DFT results

Compound, Symmetry, System, Method, Maximum PF/τ at 300 K [×10¹⁰ W/(m K² s)], Maximum PF/τ at 600 K [×10¹⁰ W/(m K² s)], Maximum PF/τ at 900 K [×10¹⁰ W/(m K² s)]
In7GaO12, C2/c, electron transport, r2SCAN + SOC, 1.9, 5.2, 9.3